Crystal & Symmetry & System & Theory & Remark & e²qQ/h for ⁶⁹Ga [MHz] \\
\hline
wurtzite gallium mononitride & P63mc, hexagonal & gallium-site manganese (MnGa), charge 0, spin 2, about C3v symmetry, nucleus: Ga with 4 N at 1.93 to 1.96 Å, 3.19 Å from the atom with the most spin, mean of 6 alike & PBEsol on HSE06 geometries & the sign means little, as η is near 1 & 4.02 \\